Computed values

r²SCAN+rVV10 gives Cs3TlSn2Cl12 (P-4m2) an energy relative to the composition-weighted average of Tl2SnCl6 and Cs2SnCl6 in their Fm-3m forms of 3.138 meV per atom.